When a fluorinated rutile GeO2(110) slab with 5.6 singly coordinated and 5.6 bridge-bonded F atoms per nm² of surface is calculated with HSE06 ΔSCF on r2SCAN+rVV10 geometries (remark: its lab check passed, but had no case like this; a 3p hole stands in for the 3d one), the binding energy Eb of the 3d5/2 level of interior germanium approximately 6 Å deep (with respect to the vacuum level, aligned to one measured peak) is 40.03 eV.
When the mean line of the regular N atoms inside the Al0.25Ga0.75N in a stack of fully strained Al0.25Ga0.75N on (0001) GaN is calculated with r2SCAN ΔSCF on HSE06 geometries (remark: one small model of the interface; the alloy is an ordered stand-in; includes this model's interface dipole), the ΔBE(N 1s) vs. the GaN interior mean is -0.05 eV.
When GaN in the flat-layer P6_3/mmc-type hexagonal structure (planarity imposed), with Zn on 25% and Nb on 12.5% of cation sites (fully relaxed Ga30Zn12Nb6N48 supercell, one special quasi-random structure) is calculated with r2SCAN+rVV10 (remark: not checked against measurements), the cell parameter a is 3.355 Å and the lattice parameter c is 4.704 Å.
We ran RPBE//rev-vdW-DF2 on Al/Ir-terminated IrAl(110): AlH(N(CH3)3)* -> AlH* + N(CH3)3* (remark: this method puts whole depositions too far uphill; a bond is so stretched that an adsorbate may be little more than its pieces) and found that its ΔEr (each adsorbed species calculated separately) is 0.42 eV.
We ran ωB97M-V//PBE0-D3(BJ) on the gas-phase reaction Ni(acac)2 → Ni(acac) + acac (acac: acetylacetonato) (remark: not checked against measurements; spin-contaminated; a ground state's spin is unsure) and found that its bond dissociation enthalpy at 298 K is 362.6 kJ mol⁻¹, its ΔrG (298 K, 1 bar) is 294 kJ mol⁻¹, its ΔrG (500 K, 1 bar) is 246 kJ mol⁻¹ and its ΔrG (700 K, 1 bar) is 198 kJ mol⁻¹.
When the TaSi2 thermal ALD recipe (pulse 1: TaCp(CO)4, pulse 2: SiH4, substrate: Si-terminated TaSi2(10-12)) (doses: 10 Pa for 2 s then 100 Pa for 10 s, with 5 s purges) is calculated with a mean-field microkinetic model on r2SCAN+rVV10//rev-vdW-DF2 (worse than guessing on published processes) (remark: this model missed its lab check; the model has no sink for the precursor's carbon, so any that stays limits growth; saturation is unsure, as dense layers rebuild the surface; no growth of TaSi2, with solid SiC favoured; that may be false, as this functional puts deposition too far uphill), the net Si loading per cycle at T = 200 °C is 0.00 atoms/nm², the net Ta loading per cycle at T = 200 °C is 0.00 atoms/nm², the net Si loading per cycle at T = 300 °C is 0.00 atoms/nm², the net Ta loading per cycle at T = 300 °C is 0.00 atoms/nm², the net Si loading per cycle at T = 400 °C is 0.00 atoms/nm² and the net Ta loading per cycle at T = 400 °C is 0.00 atoms/nm².
We ran PBE0-D3(BJ)//ωB97X-D3(BJ) on the gas-phase dissociative ionization e⁻ + CoO(OH)2 → CoO(OH)⁺ + OH + 2 e⁻ (remark: not checked against measurements; a ground state's spin is unsure) and found that its thermochemical threshold at 0 K is 12.48 eV.
When an H atom (of a hydroxyl; nearest O at 1.002 and 1.56 Å; its O has Zn at 1.89 Å (which has 4 O), Zn at 1.94 Å (4 O), In at 2.29 Å (6 O)) at interstitial H (charge -1; as a hydroxyl; nearest metals Zn at 2.6 Å, Zn at 2.6 Å, Ga at 2.6 Å, Ga at 2.6 Å and In at 2.9 Å) in amorphous multicomponent oxide with In, Ga and Zn cations in a mole ratio of 1:1:2 is calculated with LAK on r2SCAN geometries (remark: such values missed their lab check, which had only other elements; a learned potential made the glass; metals trap two of the electrons, and in HSE06 such forms are almost never as stable as charge +1; includes a lasting rearrangement of the glass), the ²H quadrupole coupling constant C_Q is 0.180 MHz and the η (EFG) is 0.05.
When a free-standing 0.67 nm thick (010) film of NiSi [Pnma] (4 atomic layers, with 3.5 O atoms/nm² adsorbed in an ordered layer on the top face) is calculated with r²SCAN, the relaxed d_1,2 (top layer = 1) is 1.580 Å, the relaxed d_2,3 (top layer = 1) is 1.651 Å and the relaxed d_3,4 (top layer = 1) is 1.546 Å.
We ran r²SCAN on an O atom (bonded to 1 Ga and 2 Zn; 2.69 Å from the defect) at interstitial H (charge -1; as H on metal; nearest metals Zn at 1.6 Å, Zn at 1.7 Å, Zn at 2.5 Å, Zn at 2.9 Å and Zn at 3.1 Å) in amorphous InGaZnO4 with a low mass density of 5.53 g cm⁻³ (remark: such values missed their lab check; a learned potential made the glass; usually not the lowest form at this charge; includes a lasting rearrangement of the glass; the sign means little, as η is near 1) and found that its ¹⁷O NMR quadrupolar coupling parameter C_Q is 4.64 MHz and its η (EFG) is 0.98.
When an O atom (bonded to 2 Si at 1.61 to 1.63 Å with an angle of 167°; 1.6 Å from the defect's centre; 0.4 Å into the amorphous SiO2 from the interface) at a Si dangling bond (backed by one Ge, one O and one Si) (charge 0; spin moment 1 μB; 0.7 Å into the Si0.5Ge0.5 from the interface) in a stack of SiO2 on (001)-oriented Si0.5Ge0.5 strained to match the silicon lattice is calculated with r2SCAN ΔSCF on HSE06 geometries (remark: atoms' shifts narrowly missed their lab check; one small model of the interface; the alloy is an ordered stand-in; the mean of any spin-split line), the O 1s BE shift (reference: mean peak position inside the amorphous SiO2, defect absent) is -1.09 eV.
When a C atom (in C8H10O2Ru; bonded to O and Ru, and to 3 Ta of the surface; one of 2 alike) of the adsorbed product of the step Ru(dmbd)(CO)3 → Ru(dmbd)(CO)2* + CO* (dmbd = 2,3-dimethylbutadiene) on bare Ta(110) (coverage 0.81 per nm²) is calculated with PBEsol ΔSCF on r2SCAN+rVV10 geometries (remark: not checked against measurements; the product may have lower forms), the C 1s CLS with the bare-surface work function added, vs. gaseous Ru(dmbd)(CO)3 (C site bonded to O and Ru) is -3.45 eV.
We ran ωB97M-V without VV10//ωB97X-D3(BJ) on gaseous POCl (name: chlorooxophosphorus) (remark: not checked against measurements) and found that its average static electronic dipole polarizability is 6.14 Å3.
When an In atom (bonded to 6 O at 2.12 to 2.44 Å) in amorphous In-Ga-Zn oxide (In:Ga:Zn = 5:1:3) (defect-free, quenched sample 2) is calculated with LAK on r2SCAN geometries (remark: such values missed their lab check, which had only other elements; a learned potential made the glass), the ¹¹⁵In C_Q is -177 MHz.
We ran r2SCAN+rVV10 with HSE06 band edges on Ga at the Ge position in cristobalite-like GeSe2 [I-42d] (optimal growth conditions for doping, Ga at -1.74 eV and Ge at -0.9 eV on a chemical-potential scale where the pure elements are 0) (remark: not checked against measurements) and found that its E_f(q = +1, EF = E_VBM) is 0.81 eV, its E_f(q = -1, EF = E_VBM) is 1.27 eV and its E_form (EF at midgap) is 0.08 eV.
We ran HSE06//r2SCAN+rVV10 on the reaction 1/2 H2(g) → H(surface) on diamond (100) surface, initially bare with (2×1) symmetric dimers, with 2.0 × 10¹⁴ H atoms/cm² adsorbed (simulation cell with a 1.01 nm² cross-section parallel to the surface) (remark: r2SCAN+rVV10 missed its lab check on metals; r2SCAN+rVV10's magnetism here may be an artefact) and found that its mean reaction energy between zero coverage and this coverage is -2.13 eV.